Boltzmann transport at a constant relaxation time (r²SCAN's bands fitted to HSE06's, with spin-orbit coupling) gives MgCdSb4 (space group F222) (temperature: 600, bands: hse06, doping: 19) a Seebeck coefficient with 10¹⁹ electrons per cm³ at 600 K from the bands alone of -218 μV/K, a conductivity mass with 10¹⁹ electrons per cm³ at 600 K of 0.22 mₑ, a complexity factor with 10¹⁹ electrons per cm³ at 600 K of 1.3, a peak power factor with electrons at 600 K for 10 fs of 9.8 μW/(cm K²), a peak power factor with electrons at 600 K for 10 fs along the best axis of 40.3 μW/(cm K²) and a ratio of the best axis's peak power factor with electrons at 600 K to the worst axis's at that doping of 1.9.
r²SCAN's bands fitted to HSE06's (with spin-orbit coupling) predicts that As2Te2Se (space group P21/c) (temperature: 600, bands: hse06, carriers: electrons, doping: 19) has a band gap of the bands used, in HSE06 with spin-orbit coupling of 1.11 eV.